Crystal  Case  Method  Remark  Result
β-Si3N4(0001) with 6.0 OH and 6.0 NH per nm²  reaction C4H12NSi* + H2O → C4H13NOSi + H* at a full inhibitor layer of bis(dimethylamino)dimethylsilane (bound by SiMe2(NMe2)2 + H* → SiC4H12N* + C2H7N; 2.0 per nm²), 1.50 nm² cell  r2SCAN+rVV10  this method missed its lab check on layers' densities and losses; the slab has a lower form  activation energy Ea referenced to the adsorbed state 1.45 eV; TS energy relative to separated reactants 1.01 eV; ΔE_rxn (separated reactants → adsorbed products) -0.36 eV; energy of the separated products relative to the separated reactants 0.63 eV; desorption energy of the gaseous by-product 0.99 eV
α-cristobalite SiO2(101) with 4.9 single silanols per nm²  reaction O-SiMe2(NMe2)* + O3 → O-SiMe(NMe2)(CH2-OOOH)* (oxidant's insertion; following O-H* + SiMe2(NMe2)2 → O-SiMe2(NMe2)* + HNMe2; the grafted Si is bonded to one O of the surface), 1.63 nm² cell  rev-vdW-DF2//r2SCAN+rVV10  not checked against measurements; an electron probably moves on adsorption; one determinant describes ozone poorly; the surface has already gained unpaired spins  Ea (relative to the adsorbed state) 1.05 eV
Si(111) with one H on each top Si atom  etch step (*Si)Ge(OH)3 + HF(g) + H2O(g) → *SiH + GeF(OH)3(g) + H2O(g) (HF breaking the last Ge-Si back bond, with H2O as the proton's relay), 1.15 nm² slab cell  ωB97M-V//r2SCAN+rVV10 with a CCSD(T) cluster correction  r2SCAN+rVV10 missed its lab check on barriers  activation energy Ea, referenced to the adsorbed state 2.72 eV; TS energy relative to separated reactants 1.70 eV; reverse reaction barrier with the products still adsorbed 2.44 eV
bare TiN(100) surface  reaction Ru(PhEt)(Et-chd) → Ru(PhEt)* + Et-chd* (Ru(PhEt)(Et-chd) = (1-ethyl-1,4-cyclohexadiene)(ethylbenzene)ruthenium) at a full inhibitor layer of pyridine (bound by pyridine → C5H4N* + ½ H2; 4.5 per nm²), less one molecule per cell,, in-plane cell area 1.78 nm²  r2SCAN+rVV10  not checked against measurements; from a constrained structure, not a true saddle; its electronic state is in doubt  activation energy Ea referenced to the adsorbed state 4.45 eV
amorphous Si2N2O surface terminated with 1.7 NH2, 3.4 OH and 3.4 NH groups per nm²  reaction N-H* + Ge2H6 → N-GeH2(GeH3)* + H2, in-plane cell area 1.18 nm²  rev-vdW-DF2//r2SCAN+rVV10  r2SCAN+rVV10 missed its lab check on barriers; its edge-sharing tetrahedra may be unusually reactive; one patch of a glass that a learned potential made; the slab has a lower form  activation energy Ea referenced to the adsorbed state 1.70 eV; TS energy relative to separated reactants 1.29 eV
pseudomorphic Si0.5Ge0.5(001)-2×1 on the Si lattice (−2.0% strain), with co-adsorbed H on sites surrounding the reaction site  reaction SiHCl3(g) → SiHCl2* + Cl* (dissociative adsorption; SiHCl2 goes to the Ge atom and Cl to the Si atom) at the two atoms of one dimer (bare Si and bare Ge), in-plane supercell area 2.36 nm²  HSE06-D3(BJ)//r2SCAN+rVV10  r2SCAN+rVV10 missed its lab check on barriers; a barrierless path may exist; one random arrangement of the alloy  Ea (relative to the adsorbed state) 0.33 eV; transition state energy with respect to the isolated reactants -0.30 eV; activation energy for the back reaction 2.07 eV; overall activation energy, largest rise from any state to a later one 0.33 eV
4H-SiC(000-1) with single-bilayer steps and hydrogen passivation everywhere but the reaction site  reaction C2H2(g) → C2H2* (addition to dangling bonds; one C atom bonds to the bare site) at a bare Si atom at a step's edge, adjacent Si-H group, surface supercell of 2.62 nm²  rev-vdW-DF2//r2SCAN+rVV10  r2SCAN+rVV10 missed its lab check on barriers; a lower path may exist  Ea (relative to the adsorbed state) 0.11 eV; transition state energy with respect to the isolated reactants -0.12 eV; activation energy for the back reaction 0.96 eV; overall activation energy, largest rise from any state to a later one 0.11 eV
hydroxylated α-Al2O3(0001) surface (15.3 bridging OH nm⁻²)  reaction O-H* + AlH3(NEtMe2) → O-AlH2(NEtMe2)* + H2 (first ligand exchange), in-plane supercell area 1.37 nm²  ωB97M-V//r2SCAN+rVV10  r2SCAN+rVV10 missed its lab check on barriers  Ea (relative to the adsorbed state) 0.83 eV; transition state energy with respect to the isolated reactants -0.33 eV; reverse activation barrier measured from the adsorbed final state 1.11 eV
clean SrO-terminated (001) surface of tetragonal SrTiO3  etch step *Sr + *OH + HF(g) → *Sr-F + H2O(g) (HF turning OH into H2O, with its F going to Sr; once the site has reacted with 1 HF), 1.21 nm² slab cell  ωB97M-V//r2SCAN+rVV10  not checked against measurements; a higher saddle may lie on the way; a lower path may exist; the saddle covers only a later part of the step  forward activation energy, relative to the initial state (IS) 0.20 eV; TS energy relative to separated reactants -1.04 eV; overall activation energy with desorption included, taken as the largest climb from any state to a later one 1.01 eV
otherwise H-passivated GaN(0001) slab in which one In replaces the nearest like top-layer atom not bonded to the reactive site  reaction CH3* + H* → CH4(g) (recombinative desorption) at two neighbouring top atoms (Ga-CH3 and Ga-H), 0.75 ML H coverage, 1.05 nm² surface cell  HSE06-D3(BJ)//r2SCAN+rVV10  r2SCAN+rVV10 missed its lab check on barriers  forward activation energy 2.64 eV; reverse activation barrier measured from the adsorbed final state 0.55 eV
pristine W(110)  reaction AlMe3 → C3H8Al* + H* (by C-H scission; AlMe3 = trimethylaluminium), in-plane cell area 1.13 nm²  rev-vdW-DF2//r2SCAN+rVV10  r2SCAN+rVV10 missed its lab check on barriers; a lower path may exist  activation energy Ea referenced to the adsorbed state 0.43 eV; TS energy relative to separated reactants -1.41 eV
otherwise clean GaN(10-10)  reaction CH3* + H* → CH4(g) (recombinative desorption) at two bonded surface atoms (Ga-CH3 and N-H), 1.32 nm² cell  rev-vdW-DF2//r2SCAN+rVV10  r2SCAN+rVV10 missed its lab check on barriers  forward activation energy 2.33 eV; reverse activation barrier measured from the adsorbed final state 1.03 eV
hydroxylated monoclinic HfO2(-111) with 2.3×10¹⁴ cm⁻² terminal and 2.3×10¹⁴ cm⁻² bridging OH groups  reaction O-H* + Ru(EtCp)2 → O-Ru(EtCp)* + EtCpH (first ligand exchange), in-plane supercell area 1.31 nm²  ωB97M-V//r2SCAN+rVV10  r2SCAN+rVV10 missed its lab check on barriers; the reference surface relaxed to a lower form  Ea (relative to the adsorbed state) 2.25 eV; transition state energy with respect to the isolated reactants 1.12 eV; reverse activation barrier measured from the adsorbed final state 0.38 eV; overall reaction barrier, maximum energy rise from any state to a subsequent state, including product desorption 3.21 eV
Re(0001) with 5.7×10¹⁴ cm⁻² Cl adsorbed on the terrace  etch step *ReCl4 + *Cl → ReCl5(g) (the Re is an adatom, and takes Cl from the terrace), 1.05 nm² slab cell  r2SCAN+rVV10  not checked against measurements; the saddle may be that of another motion  barrier height 0.49 eV
H-covered Ge(111)  reaction Ge2H6(g) + H* → GeH3* + GeH4(g) (exchange with a surface group; the molecule's Ge atom gives one of its own H atoms to the leaving group, and takes the surface's) at a surface Ge atom, 1.25 nm² cell  rev-vdW-DF2//r2SCAN+rVV10  not checked against measurements; the saddle covers only part of the step  Ea (relative to the adsorbed state) 1.34 eV; transition state energy with respect to the isolated reactants 1.13 eV; reverse activation barrier measured from the adsorbed final state 1.56 eV; overall reaction barrier, maximum energy rise from any state to a subsequent state, including product desorption 1.34 eV
clean TiO2 anatase (101)  reaction MoO2Cl2 → MoO2Cl* + Cl* (dissociative adsorption), in-plane supercell area 1.16 nm²  r2SCAN+rVV10  this method missed its lab check on barriers; a lower path may exist  Ea (relative to the adsorbed state) 0.18 eV; transition state energy with respect to the isolated reactants -1.25 eV; activation energy for the back reaction 0.54 eV; overall activation energy, largest rise from any state to a later one 0.18 eV